Q: What does HSE06 on r2SCAN geometries give for an O atom (bonded to 3 In and 1 Ga; 2.67 Å from the defect) at an O vacancy holding one H (charge +1; as H on metal; the missing O was bonded to 2 In and 1 Ga; nearest metals In at 1.9 Å, Ga at 2.0 Å, In at 2.5 Å, In at 3.4 Å and In at 3.4 Å) in amorphous In-Ga-O with In:Ga = 2:1 (remark: such values missed their lab check; a learned potential made the glass)?
A: The ¹⁷O QCC (C_Q) is 2.45 MHz.